## intermetallic Li$_{4}$ZnCuAl$_{2}$ (Cmmm)
HSE06 results
enthalpy of formation: -0.11 eV/atom

## intermetallic Nb$_{6}$PdRh (Pm-3)
r2SCAN results
enthalpy of formation: -0.25 eV/atom